Calculated properties

crystal; theory; remark; result
adsorbed Ir monomer on ML 1T-SnS2; r²SCAN+rVV10; -; "distance to the nearest S atom (at the easiest hop's saddle) 2.25 Å; height above the clean surface's outermost atom (at the easiest hop's saddle) 1.03 Å; Bader charge (at the easiest hop's saddle) 0.26 e; magnitude of its Hirshfeld spin moment (at the easiest hop's saddle) 0.84 μB"
adsorbed Mg monomer on ML 1T-ZrS2; r²SCAN+rVV10; may depend on the cell and k-mesh; "distance to the nearest S atom (at its lowest site) 2.35 Å; height above the clean surface's outermost atom (at its lowest site) 1.05 Å; Bader charge (at its lowest site) 1.68 e; magnitude of its Hirshfeld spin moment (at its lowest site) 0.01 μB"